- ordered Mg0.5Hg0.5Se (space group #8), neutral missing mercury atom, under +2% of biaxial strain in the (10-10) plane ({211} on the underlying cubic axes), 36-atom cell, from the pure elements: DFT (PBEsol) defect formation energy 2.61 eV
- Sn4Cu8Ag3Au (space group #8), neutral antisite gold on the silver sublattice (next to 2 Ag, 1 Au, 5 Cu and 4 Sn), 32-atom cell, from the pure elements: r2SCAN meta-GGA defect formation energy -0.22 eV
- CaN2 (space group #139), neutral missing calcium atom, 24-atom cell, N-rich: r2SCAN meta-GGA defect formation energy 0.99 eV
- PbSi5C6 (space group #156), neutral antisite silicon on the carbon sublattice (site 2 of 6), 36-atom cell, from the pure elements: DFT (PBE) (remark: doubtful: it includes the strain energy of another functional's geometry) defect formation energy 3.06 eV